Simulation summary

Task: estimate the LAK on r²SCAN geometries result for an In atom (with a share of the trapped electrons; neighbours O at 2.16, 2.19, 2.19, 2.25 and 2.55 Å; nearest metal Zn at 2.63 Å; 2.0 Å from the defect) at an O vacancy (charge 0; the missing O was bonded to 1 In, 1 Ga and 2 Zn; nearest metals Zn at 1.8 Å, Ga at 1.9 Å, In at 2.0 Å, Zn at 2.5 Å and Zn at 3.7 Å) in a-InGaZnO4 cooled at a rate of 270 × 10¹² K/s (remark: such values missed their lab check, which had only other elements; a learned potential made the glass).
Answer: ¹¹⁵In nuclear quadrupole coupling constant (C_Q) -183 MHz and asymmetry parameter of the nuclear quadrupole interaction 0.88

Task: estimate the r2SCAN result for an In atom (bonded to 6 O at 2.10 to 2.55 Å) in a-InGaZnO (In:Ga:Zn = 2:1:1) (quenched sample no. 5, free of defects) (remark: such values missed their lab check, which had only other elements; a learned potential made the glass).
Answer: ¹¹⁵In nuclear quadrupole coupling constant (C_Q) -100 MHz and asymmetry parameter of the nuclear quadrupole interaction 0.74

Q: What does LAK on r²SCAN geometries give for an In atom (bonded to 5 O; 3.99 Å from the defect) at interstitial H (charge +1; as a hydroxyl; nearest metals In at 2.5 Å, In at 2.5 Å, In at 2.7 Å, In at 2.8 Å and In at 2.9 Å) in In2O3 with an amorphous structure (remark: such values missed their lab check, which had only other elements; a learned potential made the glass)?
A: The ¹¹⁵In nuclear quadrupole coupling constant (C_Q) is -105 MHz.